DFT results

Formula, Space group, Method, Remark, Density of states within about 0.2 eV of the Fermi energy [states/eV per atom]
orthorhombic CdSSnTe, #31, rev-vdW-DF2, -, 0.073
cubic S₂Zr, #225, WC, doubtful, 0.185